Calculated properties

BiPa2S6 (P-3) by r2SCAN+rVV10 => net spin moment 0.00 Bohr magnetons per atom
Ca2O7Ru2 (Ima2) by DFT-r2SCAN => shear modulus of elasticity 88 GPa, Young's modulus (Y) 223 GPa
CHf2O2 (P-1) by r2SCAN+rVV10 => formation energy per atom -2.61 eV/atom
AlO4P (P2_1) by DFT-r2SCAN => calculated minimum direct energy gap 6.29 eV
Cl6FeW (0 3 1) surface (Pmma) by r2SCAN+U+rVV10 (remark: perhaps lowered by a distortion) => surface formation energy 0.13 J/m²
Cu3SiO3 (P1) by DFT-r2SCAN => mass density 5.05 g/cm³, decomposition energy ΔEd (compound minus competing phases) 82 meV atom⁻¹, crystal binding energy relative to isolated atoms 4.99 eV/atom, Fermi-level density of states 0.07 per eV per atom
NSbSc (Cmce) by r2SCAN+rVV10 => net spin moment 0.00 Bohr magnetons per atom
As3Cd5InSb2 (Cc) by HSE06+D3 => net spin moment 0.00 Bohr magnetons per atom
AlFeGe2 (R-3m) by DFT-r2SCAN => formation energy per atom 0.06 eV/atom
Co4Pd12S7 (I-43m) by DFT-r2SCAN => net spin moment 0.00 Bohr magnetons per atom
BeGa2Mn9Ti6 (C2) by DFT-r2SCAN => bulk modulus K 82 GPa
SrHf2CoP4 (P21/m) by DFT-r2SCAN => formation energy per atom -1.12 eV/atom
AlFe2Zn (I4/mmm) by DFT-r2SCAN => net spin moment 0.00 Bohr magnetons per atom
Ru16Si15Ta (Pmmm) by DFT-r2SCAN => net spin moment 0.00 Bohr magnetons per atom
InPd3 (P6_3/mmc) by DFT-r2SCAN => relative excess of the density of states just below the Fermi level over that just above 60 %, DOS on the side of EF with fewer states 0.30 per eV per atom
CMn2 (1 1 0) surface (Pnnm) by DFT-r2SCAN => surface formation energy 1.95 J/m²
Li3Be2(PO4)F4 (I-4), (110) surface by DFT-r2SCAN => surface formation energy 0.68 J/m²
Sr3BiO5 (Cc) by DFT-r2SCAN => net spin moment 0.00 Bohr magnetons per atom
HLi2Mn2N6YZr2 (Cm) by DFT-r2SCAN => maximum altermagnetic spin splitting 0.30 eV, average altermagnetic spin splitting 0.069 eV, energy of the lowest non-altermagnetic order relative to the lowest altermagnetic order 17.5 meV per magnetic atom
AlAsF6 (R-3) by r2SCAN+rVV10 => formation energy per atom -2.92 eV/atom
CsNa3S4Ti (P-43m) by HSEsol => net spin moment 0.00 Bohr magnetons per atom
Ge3Pt (R-3m) by DFT-r2SCAN => V/N 19.8 Å³ per atom
Cr4S5 (Cmcm), double counting: fixed, bands: pbesol, kelvin: 600 by PBEsol+DMFT at 600 K with a fixed double counting => smaller of the magnetic-ion shares of the valence and conduction band edge states in DMFT, taken as 0 when no gap exists or a wide band sets it 0.00 %, mean long-time local moment on chromium in dynamical mean-field theory 3.53 Bohr magnetons
CaO4Ru (I4_1/amd) by DFT-HSE06 => calculated minimum direct energy gap 2.52 eV